First-principles data

Within r2SCAN molecular dynamics, the recoil ejection of I from the surface of Si(111) with singly terminated top-layer atoms (7.8 per nm² carrying I instead of H, any others keeping H) (kick along the outward normal to the I atom, which has 1 I-Si bond to the surface and is outermost, 1.15 nm² cell at 0 K) (remark: not checked against measurements) is found to have an outward E$_{kin}$ of I after escape (estimate for 3.238 eV recoil) of 0.04 eV, an outward E$_{kin}$ of I after escape (estimate for 3.416 eV recoil) of 0.20 eV and an outward E$_{kin}$ of I after escape (estimate for 3.621 eV recoil) of 0.41 eV.